Calculated properties

| Compound | Symmetry | System | Functional | e²qQ/h of ²⁷Al [MHz] | Spin-up minus spin-down electron count in the atom's Voronoi cell [electrons] |
|---|---|---|---|---|---|
| wurtzite AlN | P63mc | titanium dopant on an aluminum site complexed with an yttrium dopant on an aluminum site, charge -1, spin 1, about Cs symmetry, nucleus: Al with 4 N at 1.89 to 1.92 Å, 2.85 Å from the atom with the most spin | PBEsol on HSE06 geometries | -1.75 | 0.041 |